crystal, symmetry, system, method, remark, highest Γ-point phonon frequency [cm⁻¹]
Ge2 P2 Te5, "P-3m1, no. 164", -, BEEF-vdW, without LO-TO splitting, 252
CsCd4P2As, P4/mmm, -, MACE-MPA-0 (machine-learned potential), without LO-TO splitting, 236
Nb1 Rh1, "P4/mmm, no. 123", -, LDA, without LO-TO splitting, 228
Al2 In1 N4 Y1, "I-4, no. 82", -, PBEsol, without LO-TO splitting, 673
Mn1 Rh1, "Pmma, no. 51", -, SevenNet-l3i5 (machine-learned potential), not the ground state; without LO-TO splitting, 322
Ag3 Na3 Sb2, "R-3m, no. 166", +2% [0001] uniaxial strain, MACE-MPA-0 (machine-learned potential), without LO-TO splitting, 193
Ga1 Mg2 Zr1, "I4/mmm, no. 139", -, HSE06, without LO-TO splitting, 309
CaMgS2, Cmcm, -, PBEsol, without LO-TO splitting, 375
Ge1 Pb4 S3 Se2, "I4mm, no. 107", -, PET-OMAD-S (machine-learned potential), without LO-TO splitting, 219
Cu2 Ge1 Mg1 Se1 Te3, "Cm, no. 8", -, PBEsol, without LO-TO splitting, 271
N1 Sc2, "P-3m1, no. 164", -, AM05, without LO-TO splitting, 469
Pd2 Pt1 V1, "P4/mmm, no. 123", -, HSE06, without LO-TO splitting, 215